DFT results

With r²SCAN, we obtain for Y3ZnC (Pnma) an EFG Vzz (Zn) of -2.53 ×10²¹ V/m², a η of the EFG at Zn of 0.10, a Zn NQCC (absolute value) of 7.47 MHz, a highest Zn NQR frequency of 2.24 MHz, an EFG Vzz (C) of 0.31 ×10²¹ V/m² and a η of the EFG at C of 0.42.